Calculations on orthorhombic Li₅PSe₄F₂ (space group #38) with HSE06 yield a calculated lowest direct bandgap of 2.43 eV and a calculated band gap in the presence of spin-orbit coupling of 2.20 eV.

With r2SCAN, we obtain for cubic Pb₃CdF₈ (space group #221) a DOS effective mass m_d* of the conduction band of 1.4 mₑ, a conduction band effective density of states N_c at 300 K of 4e+19 cm^-3, an energy separation between the two lowest conduction bands of 0.79 eV, a hole mass of 5.4 mₑ, a hole DOS effective mass of 11 mₑ and a valence band effective density of states N_v at 300 K of 8.9e+20 cm^-3.